## gas-phase dissociation ZnMe2 → ZnMe + CH3
CCSD(T)//ωB97X-D3(BJ) results
remark: not checked against measurements
ΔE_diss(0 K): 3.23 eV

## Mo(cyclo[C(CHCH3)CHCHCHCHCH])(PhEt) adsorbed on Mo(110), PhEt: ethylbenzene
r2SCAN+rVV10//rev-vdW-DF2 results
remark: the same calculation in rev-vdW-DF2 missed its lab check
formation energy referenced to solid Mo and gas-phase CH4 and H2: 12.92 eV